When BeAg2SiTe3S [P1] is calculated with HSE06 hybrid DFT, the computed band gap is 2.10 eV.

When MnNi6In [P4/mmm, no. 123] is calculated with SevenNet-l3i5 (machine-learned potential), the bulk modulus is 154 GPa.

We ran HSE06 hybrid DFT on Mo6PtNi2 [P-3m1, no. 164] and found that its volume is 14.4 Å³ per atom.

We ran DFT-LDA on TiMnAu6 [C2/m, no. 12] (remark: doubtful: it includes the strain energy of another functional's geometry) and found that its formation energy is -0.10 eV per atom.